DFT results

compound; space group; method; density of electronic states g(E) within roughly 0.2 eV on either side of the Fermi level [states/eV per atom]
trigonal ZrTa2C3; P-3m1, trigonal; GGA-PBE; 0.283